According to DD-PBE0 on HSE06 geometries, the vacancy-Si pair (VB–SiB) in h-boron nitride (at the measured lattice, charge -3, spin 1/2, about C1 symmetry, nucleus: Si with 3 N at 1.69 to 1.80 Å, part of the defect and with the most spin) has a site spin magnetisation (Voronoi-cell integration) of 0.554 electrons. According to DD-PBE0 on HSE06 geometries, the H-H pair (H$_{i}$–H$_{i}$) in cubic yttria (space group Ia$\bar{3}$) (charge -1, spin 1/2, about C3 symmetry, nucleus: Y with 6 O at 2.26 to 2.32 Å and 1 H at 2.46 Å, 2.46 Å from the atom with the most spin, mean of 3 alike) (remark: this charge is never the stable one) has a site spin magnetisation (Voronoi-cell integration) of -0.003 electrons. At the DD-PBE0 on HSE06 geometries level, Ge on Al's site next to Hf on Al's site in α-Al2O3 (space group R-3c) (charge +1, spin 1/2, about C3 symmetry, nucleus: Hf with 6 O at 2.03 to 2.06 Å, part of the defect, 2.78 Å from the atom with the most spin) (remark: this charge is never the stable one) shows a site spin magnetisation (Voronoi-cell integration) of 0.021 electrons. According to DD-PBE0 on HSE06 geometries, a vanadium-on-Si substitution complexed with a Cl-on-C substitution in 4H-silicon carbide (4H polytype, charge -1, spin 3/2, on the hexagonal site of C and the hexagonal site of Si, about Cs symmetry, nucleus: Cl with 2 Si at 2.19 to 2.20 Å and 1 V at 2.34 Å, part of the defect, 2.34 Å from the atom with the most spin) has a site spin magnetisation (Voronoi-cell integration) of 0.102 electrons. According to HSE06, an Au-on-Ga substitution (AuGa) in 3C-gallium phosphide (charge -1, spin 1/2, about Cs symmetry, nucleus: P with 4 Ga at 2.35 to 2.37 Å, 3.84 Å from the atom with the most spin) has a site spin magnetisation (Voronoi-cell integration) of 0.018 electrons, a spin-up minus spin-down s occupation in the atom's PAW sphere of 0.001 electrons and a N$_p$↑ − N$_p$↓ in the atom's PAW sphere of 0.011 electrons. According to r2SCAN on HSE06 geometries, Ge on Si's site next to Se on Si's site in diamond cubic Si (space group Fd-3m) (charge +1, spin 1/2, about C3v symmetry, nucleus: Si with 4 Si at 2.35 to 2.36 Å, 9.96 Å from the atom with the most spin, mean of 3 alike) (remark: probably depends on the cell's size) has a site spin magnetisation (Voronoi-cell integration) of 0.006 electrons. According to HSE06, the Zr-Ta pair (ZrHf–TaHf) in m-hafnia (charge 0, spin 1/2, about C1 symmetry, nucleus: Hf with 7 O at 2.05 to 2.25 Å, 4.04 Å from the atom with the most spin) has a site spin magnetisation (Voronoi-cell integration) of 0.005 electrons and a d-orbital spin population in the atom's PAW sphere of 0.005 electrons. According to PBEsol on HSE06 geometries, the Ti-Al pair (TiHf–AlZr) in HZO (space group Pc) (polar orthorhombic phase, Hf and Zr in alternate (001) planes, charge 0, spin 1/2, about C1 symmetry, nucleus: Hf with 7 O at 2.00 to 2.31 Å, 2.31 Å from the atom with the most spin) (remark: a lower, rearranged state exists) has a site spin magnetisation (Voronoi-cell integration) of -0.007 electrons.